Calculated properties

- NiSi2, [11-2]-oriented open step edge on the (111) face, CaF2-type, no reconstruction, step one layer high: r²SCAN+rVV10 on rescaled PBEsol geometries (remark: not checked against measurements; not resolved from the numerical error) step-step repulsion coefficient A (in an energy per length of A/w² for terraces of width w) 268 meV Å
- hexagonal Co (P63/mmc), surface step with line direction [-12-10] on the (10-10) plane, single-layer height, without reconstruction: LDA on rescaled PBEsol geometries (remark: not checked against measurements; not resolved from the numerical error) step-step repulsion coefficient A (in an energy per length of A/w² for terraces of width w) 98 meV Å
- cubic W (Im-3m), surface step with line direction [-111] on the (211) plane, single-layer height, without reconstruction: LDA on rescaled PBEsol geometries (remark: not checked against measurements; not converged with the slab's thickness or the k-mesh; not resolved from the numerical error) step-step repulsion coefficient A (in an energy per length of A/w² for terraces of width w) -463 meV Å
- cubic Cu (Fm-3m), surface step with line direction [1-10] on the (110) plane, single-layer height, without reconstruction: r²SCAN+rVV10 on rescaled PBEsol geometries (remark: not checked against measurements; not converged with the slab's thickness or the k-mesh; not resolved from the numerical error) step-step repulsion coefficient A (in an energy per length of A/w² for terraces of width w) 60 meV Å
- cubic TiN (Fm-3m), close-packed B-type step (triangular microfacet) on the N-terminated (111) surface, single-layer height, without reconstruction: DFT-PBEsol (remark: not checked against measurements; may include a rearrangement that the flat terrace's cell can't make; the unreconstructed terrace may be unstable against steps; fitted to a few narrow terraces) step-step repulsion coefficient A (in an energy per length of A/w² for terraces of width w) 4010 meV Å